Calculated properties

In3Ru (P42/mnm, No. 136) by LDA (VWN) -> computed minimum direct energy gap 0.565 eV